Simulation summary

Formula & Space group & Case & Theory & Net moment [μB/atom] \\
\hline
MnZnS2 & Cm & (010) plane strained biaxially by +1% & r2SCAN & 0.00 \\
CaFeSi & P63/mmc & - & PBE & 0.38 \\